Calculated properties

According to DFT-r2SCAN, a (010) slab of AgMnO2 (silver manganese oxide) [C2/m] (film 8.6 angstroms in thickness) (remark: not the ground state) has a net magnetization of 1.00 μ_B/atom.